Computed values

Within AM05, CdGeN2 in R-3m is found to have a lowest optical phonon frequency at Γ (imaginary shown as negative) of 77.39 cm^-1.
Cd2ZnS2Te in P3m1 was studied in DFT-PBEsol, where its lowest optical phonon frequency at Γ (imaginary shown as negative) equals 30.47 cm^-1.
Within DFT (LDA), BaMg3O4 in Cmmm is found to have a lowest optical phonon frequency at Γ (imaginary shown as negative) of -132.1 cm^-1, an average ε∞ of 4.041 and a mean long-wavelength refractive index of 2.010.
Within PET-OMat-S (machine-learned potential), NbCoGa2 in P4/mmm (with the lattice vectors of VCoGa2) is found to have a lowest optical phonon frequency at Γ (imaginary shown as negative) of 146.9 cm^-1.